Computed values

When BaSrIn2Sn2 [P63/mmc] is calculated with r2SCAN, the PDOS(E_F) of barium 5d orbitals per eV per atom of Ba is 0.33, the PDOS(E_F) of strontium 4d orbitals per eV per atom of Sr is 0.31, the PDOS(E_F) of indium 5s orbitals per eV per atom of In is 0.065, the PDOS(E_F) of indium 5p orbitals per eV per atom of In is 0.22, the PDOS(E_F) of tin 5s orbitals per eV per atom of Sn is 0.014 and the PDOS(E_F) of tin 5p orbitals per eV per atom of Sn is 0.20.
We ran r²SCAN+rVV10 on monoclinic RuCuSb6 [C2/m] and found that its PDOS(E_F) of ruthenium 4d orbitals per eV per atom of Ru is 0.53, its PDOS(E_F) of copper 3d orbitals per eV per atom of Cu is 0.22, its PDOS(E_F) of antimony 5s orbitals per eV per atom of Sb is 0.054 and its PDOS(E_F) of antimony 5p orbitals per eV per atom of Sb is 0.29.
When tetragonal ScZrTi2Sb2 [I4mm] is calculated with r2SCAN, the PDOS(E_F) of scandium 3d orbitals per eV per atom of Sc is 0.43, the PDOS(E_F) of zirconium 4d orbitals per eV per atom of Zr is 0.78, the PDOS(E_F) of titanium 3d orbitals per eV per atom of Ti is 0.64, the PDOS(E_F) of antimony 5s orbitals per eV per atom of Sb is 0.003 and the PDOS(E_F) of antimony 5p orbitals per eV per atom of Sb is 0.044.
We ran r2SCAN on Y3Mn2Fe7 [R-3m] and found that its PDOS(E_F) of yttrium 4d orbitals per eV per atom of Y is 0.28, its PDOS(E_F) of manganese 3d orbitals per eV per atom of Mn is 0.22 and its PDOS(E_F) of iron 3d orbitals per eV per atom of Fe is 0.33.
We ran r2SCAN on Ni8ZnGe2 [Immm] and found that its PDOS(E_F) of nickel 3d orbitals per eV per atom of Ni is 0.71, its PDOS(E_F) of zinc 3d orbitals per eV per atom of Zn is 0.013, its PDOS(E_F) of germanium 4s orbitals per eV per atom of Ge is 0.046 and its PDOS(E_F) of germanium 4p orbitals per eV per atom of Ge is 0.22.
We ran r2SCAN on monoclinic Tl2Pd2US4 [C2/m] and found that its PDOS(E_F) of thallium 6s orbitals per eV per atom of Tl is 0.012, its PDOS(E_F) of thallium 6p orbitals per eV per atom of Tl is 0.040, its PDOS(E_F) of palladium 4d orbitals per eV per atom of Pd is 0.33, its PDOS(E_F) of uranium 6d orbitals per eV per atom of U is 0.048, its PDOS(E_F) of uranium 5f orbitals per eV per atom of U is 0.28 and its PDOS(E_F) of sulfur 3p orbitals per eV per atom of S is 0.15.
We ran r2SCAN on Y4MgGa12 [Im-3m] and found that its PDOS(E_F) of yttrium 4d orbitals per eV per atom of Y is 0.67, its PDOS(E_F) of gallium 4s orbitals per eV per atom of Ga is 0.067 and its PDOS(E_F) of gallium 4p orbitals per eV per atom of Ga is 0.30.
When tetragonal Fe2TiSi [P4/mmm] is calculated with r2SCAN, the PDOS(E_F) of iron 3d orbitals per eV per atom of Fe is 0.10, the PDOS(E_F) of titanium 3d orbitals per eV per atom of Ti is 0.007 and the PDOS(E_F) of silicon 3p orbitals per eV per atom of Si is 0.004.
When Ti2Pd6Pt [C2/m] is calculated with r2SCAN, the PDOS(E_F) of titanium 3d orbitals per eV per atom of Ti is 1.40, the PDOS(E_F) of palladium 4d orbitals per eV per atom of Pd is 0.33 and the PDOS(E_F) of platinum 5d orbitals per eV per atom of Pt is 0.33.
When orthorhombic MgIr2Si [Cmcm] is calculated with r2SCAN, the PDOS(E_F) of iridium 5d orbitals per eV per atom of Ir is 0.97 and the PDOS(E_F) of silicon 3p orbitals per eV per atom of Si is 0.22.
We ran r2SCAN on cubic Ti2MoIr [Fm-3m] and found that its PDOS(E_F) of titanium 3d orbitals per eV per atom of Ti is 0.51, its PDOS(E_F) of molybdenum 4d orbitals per eV per atom of Mo is 1.53 and its PDOS(E_F) of iridium 5d orbitals per eV per atom of Ir is 0.70.
When orthorhombic V3Ni2Rh3 [Pmmm] is calculated with r2SCAN, the PDOS(E_F) of vanadium 3d orbitals per eV per atom of V is 0.97, the PDOS(E_F) of nickel 3d orbitals per eV per atom of Ni is 0.50 and the PDOS(E_F) of rhodium 4d orbitals per eV per atom of Rh is 0.52.